rocksalt MnO in Fm-3m, cubic, (001)-oriented surface, 17.4 Å film by WC (remark: not the ground state) -> electronic density of states near the Fermi level (within about 0.2 eV) 0.483 states/eV per atom, spin polarization near the Fermi level 24.34 %, max. atomic spin moment m_s 4.161 Bohr magnetons